Compound & Symmetry & Case & Theory & Remark & ΔE$_f$ [eV] \\
\hline
rhombohedral Ca$_3$N$_8$Ta$_3$Zr & R-3m, No. 166 & neutral tantalum vacancy (V$_{\mathrm{Ta}}$), pure-element reservoirs, 30-atom supercell & SOGGA & doubtful: it includes the strain energy of another functional's geometry & 9.90 \\